First-principles data

[DFT (r2SCAN)] Co-decorated (11-24)[1-100] symmetric tilt grain boundary in hcp Ru, substitutional (Ru replaced), solute loading 3.1 atoms per nm² (remark: the functionals differ on the solute's moment): magnetic moment of the Co solute = 1.64 μB
[DFT-LDA] Co substituting for Ru at the Σ3 (111)[1-10] symmetric tilt grain boundary in CsCl-type RuAl, 1.62 solute atoms/nm² (remark: the functionals differ on the solute's moment): magnetic moment of the Co solute = 0.00 μB
[DFT (PBEsol)] fcc Cu Σ5 (210)[001] symmetric tilt grain boundary with Co segregant, substitutional (Cu replaced), solute loading 7.0 atoms per nm² (remark: the solute's site lies off the boundary plane): magnetic moment of the Co solute = 1.46 μB
[DFT-LDA] Co at the Σ5 (310)[001] symmetric tilt grain boundary in fcc Rh, substituting for Rh, 4.38 solute atoms per nm² (remark: the solute changed the boundary's structure): magnetic moment of the Co solute = 1.50 μB